Simulation summary

- atomic N adsorbed on Rh(111) precovered with 1.9 (MeCp) per nm², 1.57 nm² cell: rev-vdW-DF2 (remark: this method missed its lab check on clean surfaces) formation energy relative to NH₃(g) and H₂(g) 0.35 eV